Computed values

[r2SCAN+rVV10] orthorhombic C2H7N7 (Pnma): valence-band separation Ev1 − Ev2 = 0.00 eV